Computed values

Q: What does rev-vdW-DF2 give for AlH3(N(CH3)3) adsorbed on Al/Ni-terminated NiAl(110) precovered with 2.4 acac per nm² (1.64 nm² cell, acac: acetylacetonate)?
A: The maximum Al–H bond distance in the adsorbate is 1.81 Å.